Computed values

Crystal  Case  Method  Result
clean TiN(100) surface  surface Ti atom (bonded to 5 N, and to Br of the adsorbate; level with the adsorbate-free surface's top heavy atom; one of 4 alike) beside intact adsorbed TiBr4, at a coverage of 0.86/nm²  r²SCAN on r²SCAN+rVV10 geometries  Bader atomic charge q(Ti) in the electronic ground state 1.80 e; Bader charge of Ti with the core hole (hole charge included) 1.43 e
clean anatase-TiO2(101) slab  surface Ti atom (bonded to 5 O, and to Cl of the adsorbate; 0.8 Å below the adsorbate-free surface's top heavy atom; one of 3 alike) beside intact adsorbed ZrCl4, at a coverage of 0.86/nm²  r²SCAN on r²SCAN+rVV10 geometries  Bader atomic charge q(Ti) in the electronic ground state 2.28 e; highest minus lowest initial-state Ti 2p3/2 core-level shift (CLS) among like atoms 0.15 eV